| Crystal | Symmetry | Theory | Remark | Result |
|---|---|---|---|---|
| YCoZn4 | R3m | r²SCAN | - | cell volume per atom 15.4 Å3/atom |
| Ag2IrGa | I4/mmm | r²SCAN | - | net magnetization 0.00 Bohr magnetons per atom |
| H2Si3CO5 | Fmm2 | r2SCAN+rVV10 | - | density 1.78 g cm⁻³; energy relative to competing phases 45 meV per atom; energy of cohesion 5.86 eV atom⁻¹ |
| Ruddlesden–Popper Sr3V2O7 | I4/mmm | HSE | - | net magnetization 0.00 Bohr magnetons per atom |
| MgGe2Se5 | Cmcm | r2SCAN+rVV10 | - | net magnetization 0.00 Bohr magnetons per atom |
| MgMnCo3Ge | P63mc | r2SCAN with spin-orbit coupling in second variation | - | μ_orb of the most magnetic atom (r2SCAN) 0.009 Bohr magnetons |
| FeN | P4_2/mmc | r²SCAN | - | formation enthalpy -0.03 eV atom⁻¹ |
| FeScTaO5 | P2_1 | r2SCAN+U | - | density 5.82 g cm⁻³; energy relative to competing phases 19 meV per atom |
| CoSc2ZrO6 | Pcca | r2SCAN+U | the magnetic order is undecided | highest magnetic moment on any atom 2.63 Bohr magnetons; magnetization 0.00 T; FM stabilisation energy against the most favourable competing order -1 meV per magnetic atom |
| ScMnSi | P-62m | r²SCAN | - | highest magnetic moment on any atom 3.39 Bohr magnetons; magnetization 0.00 T; magnitude of the spin polarization at the Fermi level 0.00 %; FM stabilisation energy against the most favourable competing order -71 meV per magnetic atom |
| LaCu5Si | P2_1/m | r²SCAN | - | net magnetization 0.00 Bohr magnetons per atom |
| La3Fe2Si4 | Amm2 | r²SCAN | the magnetic order is undecided | net magnetization 0.00 Bohr magnetons per atom |
| Lu3O4 | C2/c | r²SCAN | - | formation enthalpy -3.58 eV atom⁻¹ |
| BaSc2Sn3 | P-3m1 | r²SCAN | - | formation enthalpy -0.61 eV atom⁻¹ |
| TmVO3 | Pnma | r2SCAN+U | - | cell volume per atom 10.9 Å3/atom |
| LaMg3N3 | P63/mmc | r2SCAN+rVV10 | - | cell volume per atom 14.2 Å3/atom |